Calculated properties

AuLaO2 (R-3m) | optPBE-vdW (remark: without LO-TO splitting) | highest zone-center phonon 604 cm⁻¹
ordered Ge0.5Si0.5O2 (Cmmm), P = 3 GPa | GGA-PBEsol (remark: without LO-TO splitting) | highest zone-center phonon 894 cm⁻¹
BaCdIn3 (I-4m2), +2% uniaxial strain along [100] | GGA-PBEsol (remark: without LO-TO splitting) | highest zone-center phonon 160 cm⁻¹
B2Al5As4Sb3 (R3m) | GGA-PBEsol (remark: without LO-TO splitting) | highest zone-center phonon 553 cm⁻¹
Zr2C (P-3m1) | DFT-LDA (remark: without LO-TO splitting) | highest zone-center phonon 570 cm⁻¹
In2TlAl2Sb5 (Imm2), P = 1.5 GPa | GGA-PBEsol (remark: without LO-TO splitting) | highest zone-center phonon 316 cm⁻¹
Na3MnH6 (R-3) | CHGNet 0.3.0 (machine-learned potential) (remark: without LO-TO splitting) | highest zone-center phonon 2084 cm⁻¹
CrRh (P4/mmm) | r²SCAN (remark: without LO-TO splitting) | highest zone-center phonon 203 cm⁻¹
Cs3TaO2S2 (Imm2) | r²SCAN (remark: without LO-TO splitting) | highest zone-center phonon 840 cm⁻¹
CoNi2Ga (P4/mmm), constrained to the PtNi2Ga lattice | r²SCAN (remark: without LO-TO splitting) | highest zone-center phonon 227 cm⁻¹
MgHf2B6 (P6/mmm) | GGA-PBEsol (remark: without LO-TO splitting) | highest zone-center phonon 856 cm⁻¹
SbPSe (Immm) | SevenNet-0 (machine-learned potential) (remark: without LO-TO splitting) | highest zone-center phonon 351 cm⁻¹
SrSnO2 (Pmmn) | r²SCAN (remark: without LO-TO splitting) | highest zone-center phonon 688 cm⁻¹
MgScCu2 (Fm-3m), (111) plane strained biaxially by +2%, remaining dimensions unchanged | SevenNet-l3i5 (machine-learned potential) (remark: without LO-TO splitting) | highest zone-center phonon 235 cm⁻¹
ordered In0.8Al0.2P0.2Sb0.8 (R3m) | PET-MAD-S 1.6 (machine-learned potential) (remark: without LO-TO splitting) | highest zone-center phonon 348 cm⁻¹
Ti2GaC (R3m) | HSE12s (remark: without LO-TO splitting) | highest zone-center phonon 680 cm⁻¹
MoCu2Al (P2/m) | SevenNet-l3i5 (machine-learned potential) (remark: without LO-TO splitting) | highest zone-center phonon 358 cm⁻¹
Cd5Se3Te2 (Imm2) | GGA-PBEsol (remark: without LO-TO splitting) | highest zone-center phonon 188 cm⁻¹
C49 HfSi2, P = 16 GPa | r²SCAN (remark: without LO-TO splitting) | highest zone-center phonon 508 cm⁻¹
SrSn2Sb2 (R-3m) | PET-OMat-S (machine-learned potential) (remark: without LO-TO splitting) | highest zone-center phonon 155 cm⁻¹
LiHfNO (Pmmn) | SevenNet-l3i5 (machine-learned potential) (remark: without LO-TO splitting) | highest zone-center phonon 564 cm⁻¹
Ti3Co (Immm), +1.5% [100]/[001] shear strain | GGA-PBEsol (remark: without LO-TO splitting) | highest zone-center phonon 315 cm⁻¹
Nb9Fe2Ru (C2/m), (001) plane strained biaxially by +2%, remaining dimensions unchanged | SevenNet-0 (machine-learned potential) (remark: without LO-TO splitting) | highest zone-center phonon 175 cm⁻¹
SrYIn4 (I-4m2) | GGA-PBEsol (remark: without LO-TO splitting) | highest zone-center phonon 204 cm⁻¹
AgSbO2 (C2/c) | r²SCAN (remark: without LO-TO splitting) | highest zone-center phonon 640 cm⁻¹
AgY2AsTe2 (I-4m2), constrained to the AgIn2AsTe2 lattice | PET-MAD-S 1.6 (machine-learned potential) (remark: without LO-TO splitting) | highest zone-center phonon 237 cm⁻¹
TaIrSi (F-43m) | GGA-PBEsol (remark: without LO-TO splitting) | highest zone-center phonon 288 cm⁻¹
TaRuCo (P63/mmc), ε_[0001] = +3%, uniaxial | HSE (remark: without LO-TO splitting) | highest zone-center phonon 272 cm⁻¹
ordered Cd0.625Hg0.375S (P3m1) | GGA-PBEsol (remark: without LO-TO splitting) | highest zone-center phonon 292 cm⁻¹
ScHfZr3 (Cm), under biaxial strain of +2.4% in the (001) plane | r²SCAN (remark: without LO-TO splitting) | highest zone-center phonon 190 cm⁻¹
HfSSe (P3m1), (0001) plane strained biaxially by +2%, remaining dimensions unchanged | rVV10 (remark: without LO-TO splitting) | highest zone-center phonon 295 cm⁻¹
ordered Mg0.6Zn0.4S0.2Te0.8 (Cm), constrained to the Cd3Zn2STe4 lattice | PET-MAD-S 1.6 (machine-learned potential) (remark: without LO-TO splitting) | highest zone-center phonon 304 cm⁻¹